r2SCAN + harmonic transition-state theory run on As dangling bond, one As, one Ga and one In backbond, near the Al₂O₃/In₀.₅Ga₀.₅As(001) interface with As-terminated In₀.₅Ga₀.₅As, 1.4 Å into the In0.5Ga0.5As from interface 2, the lower As-terminated (001) face of In0.5Ga0.5As against Al2O3, total charge 0, reaction: As• + NH3 → As-NH2 + H (remark: one path at one site in one model; the bonds that change differ from those named; the released atom ends up bonded, not free; only H's modes are counted, with one too many at the saddle; no tunnelling; not checked against measurements) finished: forward kinetic isotope effect, k_H/k_D, at 125 °C = 3.4, forward kinetic isotope effect, k_H/k_D, at 400 °C = 1.8